First-principles data

With r2SCAN, we obtain for KPO2F2 (Pnma, #62) an E_form of -2.71 eV atom⁻¹.

Calculations on La2Ni4ZnSi3 (P4mm) with r2SCAN yield an E_form of -0.65 eV atom⁻¹.

With r2SCAN+rVV10, we obtain for BaGa2GeS6 (P1, #1) an E_form of -1.13 eV atom⁻¹.

With r2SCAN, we obtain for Mg3Ge9B36C (R3m) an E_form of -0.09 eV atom⁻¹.